Relaxed structures from a DFT study of C on As's site at the B core of the 90° Shockley partial in BAs (F-43m)

They can include metastable forms and reference structures, such as a clean host or a free molecule. Learned potentials proposed many of the starting structures, and made any amorphous part.

The defect in the dipole's cell (As287B288C, net moment 0.7 μB), relaxed in r2SCAN:
576
Lattice="16.5858 -16.6472 0.0114 18.557 16.6472 -0.0169 0 0 13.5337" pbc="T T T"
As 17.333 -14.204 0.025
B 19.247 -13.496 0.025
As 13.289 -11.438 0.017
As 19.162 -11.424 0.017
B 15.243 -10.735 0.018
B 21.082 -10.707 0.013
As 9.281 -8.675 0.017
As 15.206 -8.651 0.013
As 21.05 -8.653 0.009
B 17.166 -7.964 0.012
As 17.182 -5.887 0.011
As 22.994 -5.923 0.004
B 24.94 -5.268 0.021
B 7.258 -5.163 0.011
B 13.263 -5.165 0.008
B 19.147 -5.203 0.008
As 24.968 -3.217 0.028
As 7.193 -3.069 0.005
As 13.34 -3.073 0.01
As 19.226 -3.129 0.008
B 21.199 -2.452 -0.001
B 3.212 -2.43 0.025
B 15.355 -2.408 0.008
As 15.57 -0.332 0.022
B 0.987 0.354 0.034
B 17.556 0.354 0.002
As 17.783 2.426 0.008
As 29.999 2.378 0.016
As 6.499 2.486 0.013
B 25.821 3.014 0.035
B 19.774 3.118 0.004
B 31.94 3.13 0.011
B 13.993 3.19 0.001
As 25.845 5.134 0.016
As 14.001 5.231 0.043
As 19.876 5.193 0.007
B 27.838 5.848 0.005
B 15.968 5.902 0.024
B 21.863 5.874 0.008
As 10.28 7.912 0.035
As 16.037 7.957 0.01
As 21.9 7.961 0.006
B 12.187 8.636 0.021
B 17.981 8.655 0.004
B 23.871 8.656 0.011
As 12.183 10.67 0.032
As 17.969 10.726 0.002
As 23.858 10.754 0.004
B 14.101 11.369 -0.004
B 19.908 11.43 0.002
As 19.835 13.507 0.002
B 15.94 14.177 -0.007
B 26.908 -2.586 0.108
As 2.989 -0.339 0.066
B 6.747 0.398 0.085
As 12.046 2.633 0.055
B 11.604 0.639 0.323
B 10.407 5.841 0.262
As 27.212 -0.59 0.41
B 9.958 0.631 1.01
As 29.49 -0.557 1.545
As 9.371 2.62 1.532
B 10.28 -5.116 1.65
As 10.304 -2.994 1.591
B 7.373 5.955 1.642
As 14.411 -14.212 1.712
B 16.339 -13.499 1.715
As 16.242 -11.426 1.709
As 22.051 -11.401 1.695
B 12.258 -10.779 1.708
B 18.181 -10.731 1.707
As 12.237 -8.666 1.699
As 18.143 -8.659 1.703
As 23.946 -8.66 1.678
B 8.289 -7.96 1.709
B 14.213 -7.963 1.706
B 20.086 -7.965 1.7
B 25.889 -8.008 1.694
As 25.879 -5.985 1.704
As 14.23 -5.866 1.705
As 20.1 -5.9 1.7
As 8.29 -5.833 1.697
B 16.214 -5.19 1.704
B 22.05 -5.223 1.695
As 22.115 -3.156 1.696
As 4.242 -3.103 1.718
As 16.295 -3.109 1.707
B 29.702 -2.583 1.696
B 24.067 -2.498 1.713
B 6.197 -2.363 1.73
B 18.286 -2.426 1.699
B 12.383 -2.333 1.681
As 18.479 -0.352 1.69
As 24.237 -0.413 1.681
B 20.482 0.341 1.666
B 33.231 0.348 1.685
B 14.691 0.375 1.724
As 20.737 2.41 1.689
As 3.645 2.453 1.71
As 14.886 2.45 1.7
B 28.872 2.984 1.705
B 16.85 3.128 1.699
B 22.775 3.074 1.691
B 5.524 3.194 1.69
B 11.164 3.636 1.654
As 28.828 5.123 1.695
As 16.942 5.199 1.696
As 22.851 5.166 1.696
C 11.204 5.306 1.688
B 12.808 5.829 1.691
B 24.855 5.834 1.716
B 18.91 5.89 1.696
As 13.105 7.908 1.703
As 18.956 7.965 1.695
As 24.874 7.956 1.703
B 15.051 8.617 1.696
B 20.917 8.661 1.696
As 15.054 10.687 1.697
As 20.905 10.745 1.695
B 16.979 11.404 1.692
B 22.86 11.456 1.696
As 16.913 13.478 1.687
B 18.825 14.194 1.691
As 18.615 16.288 1.698
B 27.806 -5.323 1.753
As 27.8 -3.297 1.798
As 12.724 -0.256 1.769
B 3.964 0.374 1.771
As 26.737 2.313 1.775
As 6.033 -0.266 1.87
B 26.193 0.281 1.937
As 9.842 -0.212 3.023
B 10.41 5.853 3.085
B 8.356 3.281 3.238
B 9.403 -2.282 3.287
As 32.279 -0.384 3.344
B 23.303 0.301 3.343
B 30.237 0.31 3.317
As 11.998 2.554 3.328
As 13.985 5.209 3.349
As 8.404 5.293 3.269
As 10.282 7.922 3.34
As 17.337 -14.204 3.406
B 19.249 -13.491 3.408
As 13.284 -11.445 3.398
As 19.161 -11.426 3.4
B 15.24 -10.74 3.399
B 21.083 -10.724 3.39
As 9.278 -8.679 3.398
As 15.206 -8.656 3.396
As 21.047 -8.668 3.389
B 17.166 -7.968 3.394
B 22.98 -7.989 3.373
B 11.25 -7.948 3.387
As 17.183 -5.891 3.393
As 22.979 -5.949 3.384
As 11.257 -5.827 3.369
B 24.921 -5.326 3.388
B 19.146 -5.204 3.39
B 7.307 -5.107 3.398
B 13.251 -5.15 3.396
As 24.932 -3.307 3.397
As 30.641 -3.213 3.406
As 19.224 -3.131 3.388
As 7.296 -2.969 3.393
As 13.307 -3.049 3.404
B 3.195 -2.434 3.402
B 15.34 -2.401 3.402
B 21.188 -2.448 3.384
As 21.349 -0.372 3.37
As 2.971 -0.342 3.417
As 15.551 -0.327 3.437
B 0.995 0.356 3.392
B 11.776 0.444 3.426
B 17.561 0.354 3.406
As 17.788 2.427 3.39
As 23.711 2.361 3.413
As 29.967 2.385 3.377
As 6.479 2.554 3.392
B 19.782 3.115 3.383
B 31.928 3.12 3.379
B 13.96 3.152 3.388
As 25.84 5.128 3.434
As 19.881 5.194 3.384
B 27.838 5.84 3.396
B 15.958 5.888 3.365
B 21.87 5.877 3.386
As 16.03 7.947 3.381
As 21.908 7.97 3.385
B 12.191 8.635 3.391
B 17.975 8.649 3.384
B 23.886 8.673 3.39
As 12.189 10.662 3.418
As 17.965 10.721 3.383
As 23.884 10.786 3.384
B 14.098 11.378 3.394
B 19.902 11.424 3.384
As 19.825 13.5 3.381
B 15.937 14.179 3.377
B 26.827 -2.598 3.506
B 25.811 3.008 3.477
B 6.924 0.561 3.698
As 26.514 -0.595 3.81
B 8.567 0.562 4.406
As 24.225 -0.57 4.928
As 9.192 2.525 4.923
As 10.289 -2.994 5.038
B 33.222 0.347 5.048
As 11.179 5.234 4.986
B 7.421 5.947 5
As 14.396 -14.215 5.091
B 16.331 -13.505 5.096
As 16.238 -11.43 5.093
As 22.071 -11.393 5.077
B 12.282 -10.746 5.09
B 18.178 -10.735 5.091
As 18.139 -8.664 5.087
As 23.954 -8.665 5.056
As 12.253 -8.649 5.079
B 8.286 -7.965 5.091
B 14.222 -7.954 5.085
B 20.082 -7.975 5.081
B 25.898 -8.033 5.055
As 25.887 -5.988 5.08
As 14.238 -5.865 5.082
As 20.091 -5.914 5.082
As 8.288 -5.841 5.085
B 27.812 -5.313 5.119
B 16.221 -5.19 5.084
B 22.037 -5.247 5.075
B 10.273 -5.117 5.064
As 22.084 -3.197 5.077
As 4.221 -3.122 5.086
As 16.304 -3.112 5.085
B 24.025 -2.584 5.073
B 29.661 -2.51 5.086
B 6.156 -2.369 5.083
B 18.293 -2.425 5.081
B 12.332 -2.327 5.112
As 18.491 -0.35 5.089
As 29.48 -0.414 5.055
B 20.472 0.346 5.07
B 3.846 0.371 5.123
B 14.571 0.38 5.14
As 14.87 2.445 5.084
As 20.725 2.417 5.081
As 3.645 2.46 5.09
B 16.844 3.123 5.077
B 22.744 3.095 5.083
B 28.954 3.088 5.096
B 5.534 3.211 5.087
B 11.134 3.183 5.051
As 16.929 5.196 5.066
As 22.841 5.179 5.083
As 28.878 5.177 5.084
B 13.116 5.89 5.075
B 18.904 5.885 5.07
B 24.841 5.857 5.1
As 13.143 7.943 5.08
As 18.953 7.961 5.074
As 24.868 7.965 5.086
B 15.078 8.634 5.076
B 20.914 8.653 5.077
As 15.071 10.689 5.076
As 20.9 10.736 5.074
B 16.989 11.414 5.075
B 22.853 11.442 5.075
As 16.922 13.488 5.071
B 18.835 14.199 5.073
As 18.631 16.292 5.062
As 27.798 -3.281 5.158
As 5.798 -0.287 5.175
As 12.487 -0.23 5.229
As 26.986 2.347 5.165
B 27.529 0.305 5.325
As 8.675 -0.263 6.408
As 11.27 -5.847 6.75
B 9.134 -2.325 6.665
As 21.428 -0.381 6.728
As 32.357 -0.376 6.749
B 23.482 0.301 6.7
B 30.414 0.305 6.717
As 23.749 2.37 6.745
B 8.354 3.255 6.656
As 8.338 5.28 6.708
B 10.262 5.939 6.715
As 17.335 -14.203 6.791
B 19.25 -13.495 6.791
As 13.29 -11.438 6.785
As 19.17 -11.424 6.78
B 15.244 -10.734 6.786
B 21.095 -10.708 6.77
As 9.28 -8.675 6.784
As 15.207 -8.65 6.781
As 21.054 -8.655 6.772
B 11.255 -7.958 6.768
B 17.167 -7.964 6.78
B 22.992 -7.974 6.754
As 17.183 -5.887 6.779
As 22.996 -5.926 6.767
B 24.945 -5.282 6.777
B 7.255 -5.169 6.777
B 13.262 -5.164 6.772
B 19.148 -5.204 6.775
As 24.971 -3.225 6.792
As 30.642 -3.227 6.762
As 7.189 -3.077 6.77
As 13.338 -3.072 6.771
As 19.226 -3.129 6.775
B 21.199 -2.452 6.767
B 3.214 -2.429 6.792
B 15.354 -2.409 6.773
As 2.99 -0.338 6.833
As 15.569 -0.334 6.785
B 0.988 0.355 6.801
B 6.743 0.392 6.847
B 17.554 0.354 6.768
As 17.783 2.426 6.772
As 29.999 2.377 6.784
As 6.498 2.485 6.773
As 12.058 2.561 6.785
B 25.821 3.014 6.802
B 19.773 3.118 6.77
B 31.941 3.13 6.778
B 13.995 3.18 6.772
As 25.844 5.134 6.783
As 14.068 5.229 6.771
As 19.873 5.193 6.768
B 27.837 5.848 6.772
B 16.01 5.902 6.769
B 21.86 5.874 6.772
As 10.259 7.965 6.751
As 16.047 7.962 6.77
As 21.898 7.96 6.772
B 12.194 8.631 6.776
B 17.988 8.658 6.768
B 23.869 8.654 6.777
As 12.185 10.67 6.795
As 17.973 10.73 6.767
As 23.856 10.751 6.77
B 14.104 11.371 6.761
B 19.911 11.431 6.768
As 19.836 13.509 6.768
B 15.941 14.178 6.76
B 26.909 -2.588 6.874
B 11.602 0.578 7.06
As 27.212 -0.592 7.176
B 9.949 0.567 7.76
As 29.49 -0.557 8.312
As 9.329 2.542 8.295
As 23.943 -8.657 8.445
B 10.279 -5.119 8.417
As 10.302 -3 8.358
B 12.384 -2.345 8.448
As 24.239 -0.418 8.447
B 20.481 0.341 8.432
B 11.18 3.307 8.448
B 7.382 5.962 8.409
As 14.412 -14.211 8.478
B 16.341 -13.498 8.482
As 16.248 -11.425 8.476
As 22.057 -11.4 8.461
B 12.258 -10.778 8.475
B 18.19 -10.731 8.474
As 12.237 -8.665 8.466
As 18.147 -8.659 8.47
B 8.288 -7.961 8.476
B 14.213 -7.962 8.473
B 20.091 -7.967 8.467
B 25.886 -8.017 8.46
As 25.881 -5.989 8.471
As 14.229 -5.864 8.472
As 20.103 -5.902 8.466
As 8.288 -5.835 8.464
B 27.808 -5.327 8.52
B 16.214 -5.19 8.471
B 22.055 -5.227 8.462
As 22.116 -3.159 8.463
As 4.243 -3.103 8.486
As 16.294 -3.108 8.473
B 29.702 -2.584 8.463
B 24.07 -2.507 8.48
B 6.199 -2.365 8.497
B 18.285 -2.425 8.465
As 18.478 -0.351 8.456
As 12.727 -0.273 8.533
B 33.232 0.349 8.452
B 3.966 0.375 8.538
B 14.692 0.369 8.49
As 26.737 2.312 8.542
As 14.893 2.444 8.467
As 20.736 2.411 8.455
As 3.648 2.454 8.476
B 28.872 2.984 8.471
B 16.856 3.128 8.465
B 22.774 3.074 8.458
B 5.528 3.193 8.456
As 28.828 5.123 8.462
As 16.956 5.199 8.463
As 22.847 5.166 8.463
As 11.207 5.308 8.459
B 24.852 5.834 8.483
B 13.142 5.933 8.462
B 18.917 5.891 8.462
As 13.159 7.969 8.471
As 18.959 7.967 8.462
As 24.873 7.955 8.469
B 15.088 8.655 8.463
B 20.918 8.662 8.463
As 15.072 10.71 8.463
As 20.907 10.745 8.462
B 16.992 11.418 8.459
B 22.861 11.456 8.463
As 16.919 13.486 8.454
B 18.83 14.2 8.458
As 18.619 16.292 8.466
As 27.801 -3.298 8.564
As 6.034 -0.267 8.637
B 26.193 0.28 8.704
As 9.846 -0.231 9.798
B 8.358 3.277 10.017
B 22.984 -7.991 10.147
As 11.256 -5.826 10.137
B 9.403 -2.292 10.059
As 21.349 -0.373 10.136
As 32.279 -0.383 10.111
B 23.303 0.3 10.109
B 30.237 0.31 10.084
As 29.968 2.385 10.144
As 12.023 2.49 10.139
B 31.929 3.12 10.145
As 8.345 5.297 10.089
As 19.828 13.502 10.148
B 15.938 14.18 10.144
As 17.339 -14.202 10.174
B 19.252 -13.491 10.176
As 13.285 -11.445 10.164
As 19.169 -11.425 10.17
B 15.242 -10.74 10.164
B 21.097 -10.724 10.166
As 9.278 -8.679 10.166
As 15.206 -8.655 10.162
As 21.051 -8.669 10.159
B 17.167 -7.968 10.161
B 11.249 -7.948 10.154
As 22.982 -5.952 10.155
As 17.184 -5.89 10.159
B 24.926 -5.337 10.165
B 19.147 -5.204 10.157
B 7.307 -5.108 10.166
B 13.251 -5.149 10.166
As 24.934 -3.314 10.167
As 30.641 -3.211 10.175
As 19.224 -3.132 10.155
As 7.296 -2.972 10.161
As 13.306 -3.048 10.177
B 3.197 -2.433 10.169
B 15.339 -2.401 10.17
B 21.189 -2.449 10.15
As 2.974 -0.34 10.185
As 15.55 -0.328 10.207
B 0.997 0.358 10.16
B 11.789 0.405 10.209
B 17.561 0.355 10.174
As 17.79 2.428 10.159
As 23.71 2.361 10.179
As 6.477 2.556 10.165
B 25.811 3.007 10.243
B 13.972 3.146 10.154
B 19.782 3.116 10.151
As 25.839 5.128 10.2
As 14.056 5.21 10.156
As 19.878 5.194 10.156
B 27.837 5.84 10.163
B 16.003 5.89 10.154
B 21.868 5.877 10.155
B 10.263 5.962 10.175
As 10.259 7.982 10.161
As 16.042 7.954 10.155
As 21.908 7.97 10.153
B 12.198 8.632 10.169
B 17.984 8.654 10.154
B 23.885 8.673 10.157
As 12.191 10.665 10.188
As 17.97 10.726 10.152
As 23.884 10.785 10.152
B 14.102 11.381 10.162
B 19.906 11.427 10.152
B 26.828 -2.599 10.273
B 6.929 0.562 10.466
As 26.514 -0.596 10.577
B 8.573 0.563 11.177
As 24.225 -0.57 11.694
As 9.194 2.528 11.7
As 23.953 -8.663 11.839
As 12.253 -8.649 11.846
B 20.082 -7.975 11.85
As 20.091 -5.914 11.849
B 22.037 -5.247 11.844
B 10.273 -5.116 11.835
As 22.084 -3.197 11.843
As 10.29 -2.992 11.812
B 24.025 -2.585 11.84
B 18.294 -2.425 11.848
As 29.48 -0.414 11.822
B 20.472 0.346 11.836
B 33.222 0.347 11.815
As 20.725 2.417 11.849
B 16.847 3.123 11.848
B 22.744 3.096 11.849
B 11.137 3.185 11.825
As 28.878 5.177 11.85
B 7.419 5.949 11.823
B 13.119 5.892 11.847
As 18.954 7.961 11.847
B 15.079 8.635 11.847
B 20.915 8.654 11.846
As 15.071 10.69 11.846
As 20.901 10.737 11.843
B 16.989 11.414 11.843
B 22.854 11.443 11.843
As 16.922 13.488 11.838
B 18.836 14.199 11.84
As 18.631 16.292 11.828
As 14.396 -14.215 11.857
B 16.331 -13.505 11.863
As 16.238 -11.43 11.859
As 22.071 -11.393 11.874
B 12.282 -10.746 11.856
B 18.178 -10.735 11.858
As 18.139 -8.664 11.854
B 8.287 -7.964 11.858
B 14.222 -7.954 11.852
B 25.897 -8.03 11.881
As 25.887 -5.986 11.877
As 14.238 -5.865 11.85
As 8.289 -5.84 11.854
B 27.812 -5.312 11.892
B 16.221 -5.19 11.851
As 27.798 -3.28 11.926
As 4.223 -3.121 11.854
As 16.305 -3.112 11.852
B 29.661 -2.51 11.854
B 6.159 -2.367 11.852
B 12.333 -2.324 11.892
As 18.491 -0.35 11.857
As 5.804 -0.286 11.945
B 3.849 0.372 11.891
B 14.574 0.381 11.91
As 26.986 2.347 11.931
As 14.875 2.446 11.859
As 3.645 2.46 11.859
B 28.954 3.088 11.863
B 5.533 3.212 11.863
As 11.18 5.236 11.904
As 16.93 5.197 11.86
As 22.841 5.18 11.851
B 18.904 5.886 11.851
B 24.841 5.857 11.867
As 13.143 7.944 11.86
As 24.869 7.966 11.853
As 12.492 -0.224 12.02
B 27.529 0.305 12.092
As 8.688 -0.238 13.19
B 9.14 -2.309 13.44
B 8.347 3.263 13.433
B 11.255 -7.958 13.536
B 22.988 -7.971 13.529
As 11.27 -5.847 13.518
As 30.642 -3.228 13.53
As 21.428 -0.381 13.494
As 32.356 -0.376 13.516
B 23.481 0.302 13.466
B 30.413 0.305 13.483
As 23.75 2.371 13.511
As 8.394 5.281 13.526
